Calculated properties

r2SCAN predicts that ScRe₂O₆ in P2₁/c has a second-order elastic constant C11 of 397 GPa, a second-order elastic constant C12 of 173 GPa, a second-order elastic constant C13 of 156 GPa, a second-order elastic constant C22 of 323 GPa, a second-order elastic constant C23 of 231 GPa and a second-order elastic constant C33 of 432 GPa.

r2SCAN predicts that Ag₂Zr(PO₄)₂ in P3̄ has a second-order elastic constant C11 of 104 GPa, a second-order elastic constant C12 of 32.3 GPa, a second-order elastic constant C13 of 69.1 GPa, a second-order elastic constant C33 of 136 GPa, a second-order elastic constant C44 of 8.0 GPa and a second-order elastic constant C14 of 3.0 GPa.

r2SCAN+rVV10 predicts that Ca₇LaN₃ in P3m1 has a second-order elastic constant C11 of 77.9 GPa, a second-order elastic constant C12 of 31.3 GPa, a second-order elastic constant C13 of 8.2 GPa, a second-order elastic constant C33 of 79.2 GPa, a second-order elastic constant C44 of 2.9 GPa and a second-order elastic constant C14 of 2.9 GPa.

r2SCAN predicts that V3Co4Ga in P4/mmm has a second-order elastic constant C11 of 363 GPa, a second-order elastic constant C12 of 96.3 GPa, a second-order elastic constant C13 of 164 GPa, a second-order elastic constant C33 of 293 GPa, a second-order elastic constant C44 of 127 GPa and a second-order elastic constant C66 of 70.2 GPa.

r2SCAN predicts that Ca₁₀(O₂)(PO₄)₆ in P3̄ has a second-order elastic constant C11 of 153 GPa, a second-order elastic constant C12 of 49.5 GPa, a second-order elastic constant C13 of 69.3 GPa, a second-order elastic constant C33 of 189 GPa, a second-order elastic constant C44 of 47.2 GPa and a second-order elastic constant C14 of -0.3 GPa.

r2SCAN predicts that YbAgGa₂ in Pnma has a second-order elastic constant C44 of 52.5 GPa, a second-order elastic constant C55 of 40.9 GPa and a second-order elastic constant C66 of 51.7 GPa.

r2SCAN gives YFe₆Ga₆ in Immm a second-order elastic constant C44 of 50.6 GPa, a second-order elastic constant C55 of 75.5 GPa and a second-order elastic constant C66 of 56.8 GPa.

r2SCAN+U+rVV10 gives CrF₄ in C2/c a second-order elastic constant C11 of 46.0 GPa, a second-order elastic constant C12 of 6.8 GPa, a second-order elastic constant C13 of 6.5 GPa, a second-order elastic constant C22 of 53.3 GPa, a second-order elastic constant C23 of -5.8 GPa and a second-order elastic constant C33 of 147 GPa.

r2SCAN predicts that Mg₃Ge₆P₈ in P4₃32 has a second-order elastic constant C11 of 84.0 GPa, a second-order elastic constant C12 of 35.7 GPa and a second-order elastic constant C44 of 38.7 GPa.

r2SCAN gives WAlB MAB phase a second-order elastic constant C44 of 213 GPa, a second-order elastic constant C55 of 186 GPa and a second-order elastic constant C66 of 197 GPa.

r2SCAN predicts that Mg4Pd2GaAl in P-6m2 has a second-order elastic constant C11 of 159 GPa, a second-order elastic constant C12 of 76.0 GPa, a second-order elastic constant C13 of 42.2 GPa, a second-order elastic constant C33 of 110 GPa and a second-order elastic constant C44 of 47.9 GPa.

r2SCAN predicts that Nb₂RhSi₂ in C2/m has a second-order elastic constant C46 of 0.6 GPa.

r2SCAN gives Sc₃Rh₂Sn in P4/mmm a second-order elastic constant C11 of 217 GPa, a second-order elastic constant C12 of 42.3 GPa, a second-order elastic constant C13 of 74.9 GPa, a second-order elastic constant C33 of 156 GPa, a second-order elastic constant C44 of 38.6 GPa and a second-order elastic constant C66 of 31.5 GPa.

r2SCAN gives SrBi3CuS6 in Pmc21 a second-order elastic constant C44 of 25.0 GPa, a second-order elastic constant C55 of 15.2 GPa and a second-order elastic constant C66 of 29.6 GPa.

r2SCAN+rVV10 predicts that C3H8NaO6P in P21/c has a second-order elastic constant C44 of 21.2 GPa, a second-order elastic constant C55 of 10.8 GPa, a second-order elastic constant C66 of 14.1 GPa, a second-order elastic constant C15 of -2.6 GPa, a second-order elastic constant C25 of 3.1 GPa and a second-order elastic constant C35 of -8.7 GPa.

r2SCAN+rVV10 predicts that SrLa₂MgN in P4/mmm has a second-order elastic constant C11 of 92.1 GPa, a second-order elastic constant C12 of 49.9 GPa, a second-order elastic constant C13 of 27.1 GPa, a second-order elastic constant C33 of 69.4 GPa, a second-order elastic constant C44 of 31.4 GPa and a second-order elastic constant C66 of 32.0 GPa.

r2SCAN+rVV10 predicts that OsO₄ in I4̄2m has a second-order elastic constant C11 of 31.8 GPa, a second-order elastic constant C12 of 1.6 GPa, a second-order elastic constant C13 of 11.9 GPa, a second-order elastic constant C33 of 29.9 GPa, a second-order elastic constant C44 of 14.1 GPa and a second-order elastic constant C66 of 7.6 GPa.

r2SCAN+rVV10 gives BaCa₂SbP in P4mm a second-order elastic constant C11 of 62.6 GPa, a second-order elastic constant C12 of 13.6 GPa, a second-order elastic constant C13 of 23.5 GPa, a second-order elastic constant C33 of 29.5 GPa, a second-order elastic constant C44 of 7.6 GPa and a second-order elastic constant C66 of 22.4 GPa.

r2SCAN gives Ba₇In₂Se₆F₈ in C2/m a second-order elastic constant C46 of -5.9 GPa.

r2SCAN+rVV10 gives C₃H₇N₃O₅ in C2/c a second-order elastic constant C46 of 1.4 GPa.

r2SCAN gives NiRuP6 in C2/m a second-order elastic constant C46 of 0.4 GPa.

r2SCAN predicts that AgZn₄ in Immm has a second-order elastic constant C11 of 104 GPa, a second-order elastic constant C12 of 90.0 GPa, a second-order elastic constant C13 of 57.6 GPa, a second-order elastic constant C22 of 102 GPa, a second-order elastic constant C23 of 94.1 GPa and a second-order elastic constant C33 of 182 GPa.

r2SCAN+rVV10 gives Bi₃AsSe₃ in P2₁/m a second-order elastic constant C11 of 42.2 GPa, a second-order elastic constant C12 of 27.6 GPa, a second-order elastic constant C13 of 4.2 GPa, a second-order elastic constant C22 of 89.6 GPa, a second-order elastic constant C23 of 7.4 GPa and a second-order elastic constant C33 of 76.3 GPa.

r2SCAN predicts that CuMoC₂O₄NH₅ in P1̄ has a second-order elastic constant C24 of -8.4 GPa, a second-order elastic constant C25 of -4.2 GPa, a second-order elastic constant C26 of -20.5 GPa, a second-order elastic constant C34 of -8.1 GPa, a second-order elastic constant C35 of -10.2 GPa and a second-order elastic constant C36 of -7.8 GPa.

r2SCAN predicts that rock-salt LiCl in Fm-3m has a second-order elastic constant C11 of 60.7 GPa, a second-order elastic constant C12 of 21.9 GPa and a second-order elastic constant C44 of 27.4 GPa. Measurements on it find a C11 of 49.4 GPa (rock-salt, single crystal, 298 K), a C12 of 22.8 GPa (NaCl structure, single crystal, 298 K, adiabatic, ultrasonic) and a C44 of 24.6 GPa (single crystal, 300 K).

r2SCAN gives Zr₃FeAl₃Sn₂ in P6̄2m a second-order elastic constant C11 of 167 GPa, a second-order elastic constant C12 of 77.2 GPa, a second-order elastic constant C13 of 71.2 GPa, a second-order elastic constant C33 of 201 GPa and a second-order elastic constant C44 of 86.5 GPa.

r2SCAN gives monoclinic TaNi₃ a second-order elastic constant C44 of 71.6 GPa, a second-order elastic constant C55 of 83.9 GPa, a second-order elastic constant C66 of 94.7 GPa, a second-order elastic constant C15 of 10.8 GPa, a second-order elastic constant C25 of -11.1 GPa and a second-order elastic constant C35 of -1.0 GPa.

r2SCAN gives Ti₆GaC₄ in Cmcm a second-order elastic constant C44 of 116 GPa, a second-order elastic constant C55 of 164 GPa and a second-order elastic constant C66 of 174 GPa.

r2SCAN+rVV10 predicts that Ca(HSeO₄)₂·H₂O in P2₁/c has a second-order elastic constant C46 of 1.4 GPa.

r2SCAN+U predicts that FePO₄·2H₂O in P2₁/c has a second-order elastic constant C46 of 0.6 GPa.

r2SCAN predicts that CoNi in R3̄m has a second-order elastic constant C11 of 417 GPa, a second-order elastic constant C12 of 160 GPa, a second-order elastic constant C13 of 110 GPa, a second-order elastic constant C33 of 425 GPa, a second-order elastic constant C44 of 72.9 GPa and a second-order elastic constant C14 of -40.4 GPa.

r2SCAN+U predicts that BaMn(PO₄)₂ in C2/m has a second-order elastic constant C11 of 120 GPa, a second-order elastic constant C12 of 57.8 GPa, a second-order elastic constant C13 of 24.9 GPa, a second-order elastic constant C22 of 244 GPa, a second-order elastic constant C23 of 60.2 GPa and a second-order elastic constant C33 of 134 GPa.